Computed values

ordered Mg<sub>0.2</sub>Zn<sub>0.8</sub>O (No. 156), P3m1-ordered, unlike-pair fraction 20% | r2SCAN meta-GGA | length of lattice vector a: 3.250 Å | length of lattice vector c: 25.95 Å | theoretical density: 5.119 g/cc | mean distance to the closest neighbouring atom: 1.973 Å